{"formula": "amorphous As30Se70", "xc": "r2SCAN", "remark": "a learned potential made the glass", "total dielectric constant (electronic + ionic)": 9.50}
{"formula": "GeSeS glass (atomic ratio Ge:Se:S = 40:12:48)", "xc": "r2SCAN", "remark": "a learned potential made the glass", "total dielectric constant (electronic + ionic)": 11.3}
{"formula": "Si22.8B7.8P3.4O65.9 glass", "xc": "r2SCAN", "remark": "a learned potential made the glass", "total dielectric constant (electronic + ionic)": 3.81}
{"formula": "Zr18.4La10.2Nb5.5O65.9 glass", "xc": "r2SCAN", "remark": "a learned potential made the glass", "total dielectric constant (electronic + ionic)": 22.6}
{"formula": "Si18.2B8Y6.5Al3.6O63.6 glass", "xc": "r2SCAN", "remark": "a learned potential made the glass", "total dielectric constant (electronic + ionic)": 6.56}
{"formula": "SiBN:H glass (27 at.% Si, 15 at.% B, 47 at.% N and 11 at.% H, mass density 1.827 g cm⁻³)", "xc": "r2SCAN", "remark": "a learned potential made the glass", "total dielectric constant (electronic + ionic)": 5.07}
{"formula": "AsPSe glass (atomic ratio As:P:Se = 5:15:80)", "xc": "r2SCAN", "remark": "a learned potential made the glass", "total dielectric constant (electronic + ionic)": 10.1}
{"formula": "Si–O–N glass (41.7 at.% Si, 8.2 at.% O and 50.1 at.% N)", "xc": "r2SCAN", "remark": "a learned potential made the glass", "total dielectric constant (electronic + ionic)": 8.15}
{"formula": "Zn16.1Ge11W7.3In2.2O63.4 glass", "xc": "r2SCAN", "remark": "a learned potential made the glass", "total dielectric constant (electronic + ionic)": 10.9}
{"formula": "GeAsTeSe glass (atomic ratio Ge:As:Te:Se = 29:5:40:26)", "xc": "r2SCAN", "remark": "a learned potential made the glass", "total dielectric constant (electronic + ionic)": 17.7}
{"formula": "Zn13.8Ge10.9W7.2In4.3O63.8 glass", "xc": "r2SCAN", "remark": "a learned potential made the glass", "total dielectric constant (electronic + ionic)": 10.7}
{"formula": "Si–Al–Y–O–N glass (21.7 at.% Si, 10.3 at.% Al, 6.1 at.% Y, 49.5 at.% O and 12.4 at.% N)", "xc": "r2SCAN", "remark": "a learned potential made the glass", "total dielectric constant (electronic + ionic)": 8.56}
{"formula": "Si23La10.6B1.8O64.6 glass", "xc": "r2SCAN", "remark": "a learned potential made the glass", "total dielectric constant (electronic + ionic)": 9.12}
{"formula": "Zn25W7.8Ge6.2O60.9 glass", "xc": "r2SCAN", "remark": "a learned potential made the glass", "total dielectric constant (electronic + ionic)": 12.2}
{"formula": "SiC:H glass (20 at.% Si, 40 at.% C and 40 at.% H, mass density 2.395 g cm⁻³)", "xc": "r2SCAN", "remark": "a learned potential made the glass", "total dielectric constant (electronic + ionic)": 7.08}
{"formula": "amorphous Sn28Ga26In26Ge20 oxide", "xc": "r2SCAN", "remark": "a learned potential made the glass", "total dielectric constant (electronic + ionic)": 13.3}
{"formula": "Si14.8Y13.3Al8.9O63 glass", "xc": "r2SCAN", "remark": "a learned potential made the glass", "total dielectric constant (electronic + ionic)": 9.85}
{"formula": "GeTeSe glass (atomic ratio Ge:Te:Se = 27:51:22)", "xc": "r2SCAN", "remark": "a learned potential made the glass", "total dielectric constant (electronic + ionic)": 18.2}
{"formula": "amorphous Ta61Ge28Bi11 oxide", "xc": "r2SCAN", "remark": "a learned potential made the glass", "total dielectric constant (electronic + ionic)": 15.3}
{"formula": "Zn18.5Ge8.1W7.4Si3O63 glass", "xc": "r2SCAN", "remark": "a learned potential made the glass", "total dielectric constant (electronic + ionic)": 10.3}
{"formula": "Zr–La–O–N glass (25.3 at.% Zr, 15.5 at.% La, 29.6 at.% O and 29.6 at.% N)", "xc": "r2SCAN", "remark": "a learned potential made the glass", "total dielectric constant (electronic + ionic)": 29.8}
{"formula": "Al18.6Ge17.9O63.6 glass", "xc": "r2SCAN", "remark": "a learned potential made the glass", "total dielectric constant (electronic + ionic)": 8.33}
{"formula": "Si26.2P6.1O67.7 glass", "xc": "r2SCAN", "remark": "a learned potential made the glass", "total dielectric constant (electronic + ionic)": 4.05}
{"formula": "B16.5Na14.8Si12.2O56.5 glass", "xc": "r2SCAN", "remark": "a learned potential made the glass", "total dielectric constant (electronic + ionic)": 5.38}